DFT results

When Sn substituting for As in Al2PAs (R3m) (25% Sn) is calculated with GGA-PBEsol, the calculated occupied-unoccupied gap is 0.000 eV.
When the (110) surface of Cd2Sn3O8 (C2/m) (10.9 Å film) is calculated with GGA-PBE, the E_surf is 0.90 J m-2.
We ran MACE-MPA-0 (machine-learned potential) on YAl3N4 (100) (C2/m) (9.9 Å thick) and found that its E_surf is 1.67 J m-2.
When the neutral N vacancy (site 2 of 8) in ordered Ge1.5Si1.5N4 (Pm) (28-atom supercell) is calculated with GGA-PBEsol (remark: doubtful), the net spin magnetic moment per cell is 0.958 μB.